r²SCAN run on LiMnIr₆(111) surface (space group Fm3̄m, No. 225) finished: surface energy γ = 2.09 J/m²
r2SCAN+U run on CuZn₄O₅ (space group I4̄, No. 82) finished: volumetric mass density = 5.78 g/cm3
r²SCAN run on MoSi₂ (molybdenum disilicide) (space group P6₂22, No. 180) finished: net magnetic moment μ = 0.00 Bohr magnetons per atom
HSE run on Bi2SnS4 (space group Pnma) finished: cell volume per atom = 26.5 Å3/atom
r2SCAN+rVV10 run on Na₂Ca(O₂)₂ (space group Immm, No. 71) finished: shear modulus G = 20 GPa, E-modulus = 54 GPa
HSE run on LaSiTe₃ (space group R3̄, No. 148) finished: net magnetic moment μ = 0.00 Bohr magnetons per atom
r2SCAN+rVV10 run on ScSI (space group Pmmn, No. 59), temperature: 300 finished: lattice thermal conductivity along the c axis at 300 K (BTE, r2SCAN) = 0.69 W/(m K)
r²SCAN run on MnNi₂Pt (space group P4/mmm, No. 123) finished: bulk modulus = 195 GPa
GLLB-SC run on Tl₅VO₅ (space group P1, No. 1) finished: computed GLLB-SC band gap = 2.60 eV
r2SCAN+rVV10 run on CaYZnGaAs₂O₂ (space group R3m, No. 160) finished: net magnetic moment μ = 0.00 Bohr magnetons per atom
r2SCAN+rVV10 run on Nb₂O₃F₃ (space group P3̄m1, No. 164) finished: bulk modulus = 95 GPa
r2SCAN+rVV10 run on CuCdBS₃ (space group Cc, No. 9) finished: formation energy per atom = -0.51 eV atom⁻¹
r²SCAN run on LiAgMgGeTe₄ (space group I4̄, No. 82), gap: HSE06, wavelength: 248, thickness: 500 finished: computed Kane energy at the minimum direct band gap = 1.83 eV
r2SCAN with independent particles and HSE06's gap, at 589 nm run on Pb4La2O7 (space group P-1) finished: birefringence at 589 nm (if below the direct band gap) = 0.058, sub-direct-gap refractive index n(589 nm) = 2.29
HSE run on Tl₂LaBr₅ (space group Pnma, No. 62), carriers: holes finished: HSE06 hole effective mass along the lightest direction = 0.41 m₀, largest eigenvalue of the HSE06 hole effective mass tensor = 0.79 m₀, m*_DOS,h (HSE06) = 0.57 m₀, assured valence-band density of states effective mass at the HSE06 level = 0.57 m₀, valence band complexity factor Nv*K* from HSE06 = 1.0, assured HSE06 complexity factor for holes = 1.0
r2SCAN+rVV10 run on AlGe₂S₄ (space group Fd3̄m, No. 227) finished: bulk modulus = 72 GPa
r²SCAN run on FeAl2Si2 (space group C2/m) finished: max. atomic moment = 0.93 μB, magnetisation μ0M = 0.00 T, spin polarization ratio at the Fermi energy (absolute value) = 0.00 %, energy advantage of parallel spin alignment over the best alternative arrangement = -11 meV per magnetic atom
r²SCAN run on BaAl₄Se₇(010) surface (space group Pc, No. 7) finished: surface energy γ = 0.49 J/m²
r²SCAN run on Cu₃Mg₂TaO₆ (space group C2/m, No. 12) finished: shear modulus G = 53 GPa, E-modulus = 140 GPa
r²SCAN run on Rb₃Sc(BO₃)₂(100) surface (space group Fd3̄m, No. 227) finished: surface energy γ = 0.56 J/m²
r2SCAN+U run on CrB4O6N (space group P63mc) finished: max. atomic moment = 2.40 μB, magnetisation μ0M = 0.00 T, energy advantage of parallel spin alignment over the best alternative arrangement = -7 meV per magnetic atom
r²SCAN run on Ac₂Ge₂O₇ (space group Fd3̄m, No. 227) finished: computed VBM–CBM gap = 2.05 eV
a symmetry test for polarity (on r2SCAN+rVV10's structure) run on K₄CuIn₅Se₁₀ (space group I4̄, No. 82) finished: intrinsic coercive field = 0 MV/cm
r²SCAN run on CaSc₃O₅ (space group Cmcm, No. 63) finished: cell volume per atom = 11.8 Å3/atom